Simulation summary

Q: What does SCAN give for YLu3S3O4 (Amm2) (remark: doubtful: it includes the strain energy of another functional's geometry)?
A: The energy of mixing from Y4S3O4 and Lu4S3O4 in the Amm2 structure is 7.017 meV/atom.